Simulation summary

compound & case & method & remark & result \\
\hline
InGaZnO4 (amorphous, quench rate = 3 K/ps) & Ga atom (bonded to 4 O; 3.96 Å from the defect) at an O vacancy (charge 0; the missing O was bonded to 3 In and 1 Zn; nearest metals Zn at 1.7 Å, In at 1.8 Å, In at 2.6 Å, In at 3.1 Å and In at 3.3 Å) & LAK on r2SCAN geometries & such values missed their lab check; a learned potential made the glass & quadrupole coupling C_Q of ⁷¹Ga -14.3 MHz \\
amorphous SiO2 with 4.1 OH per nm² & reaction [CH3O3S]* + Ru(EtCp)2 → EtCp* + [CH3O3S]Ru(EtCp) (Ru(EtCp)2 = bis(ethylcyclopentadienyl)ruthenium) at a full inhibitor layer of methanesulfonic acid (bound by MeSO3H + OH* → CH3SO3* + H2O; 3.4 per nm²), 1.45 nm² cell & HSE06-D3(BJ)//r2SCAN+rVV10 & not checked against measurements; from a constrained structure, not a true saddle; one patch of a glass that a learned potential made; the constraint may raise the top; the slab has a lower form & transition-state energy (relative to the separated reactants) 3.10 eV; activation barrier (from the adsorbed state) 3.94 eV \\